r²SCAN+rVV10 gives gamma-MgH2 a rigidity modulus of 37 GPa and a Young's modulus of elasticity of 89 GPa.